DFT results

Q: What does r2SCAN give for GdScAl2 (Fm-3m)?
A: The formation energy is -0.41 eV per atom.

Task: estimate the r2SCAN result for VMo$_2$C$_2$ (Cmcm).
Answer: formation energy -0.23 eV per atom